With ωB97X-D3(BJ), we obtain for the gas-phase reaction HfCp2Cl2 + SiH3OH → Hf(OSiH3)CpCl2 + CpH (second reactant: a molecular model of a lone silanol, in its smallest model; surface modeled: silica) a reaction entropy change ΔS at 298 K and a pressure of 1 bar of 28.8 J/(mol K).